Simulation summary

Formula & Space group & Method & Remark & Maximum zone-center phonon frequency (no LO-TO splitting) [cm⁻¹] \\
\hline
Zr$_2$AuAg & No. 139 & PET-MAD-S 1.6 (machine-learned potential) & without LO-TO splitting & 222 \\
FeNi$_5$ & No. 65 & MACE-MPA-0 (machine-learned potential) & without LO-TO splitting & 263 \\
Ag2CuAl & P4mm & PBEsol & without LO-TO splitting & 267 \\
RuCoNi & No. 107 & MACE-MPA-0 (machine-learned potential) & without LO-TO splitting & 217 \\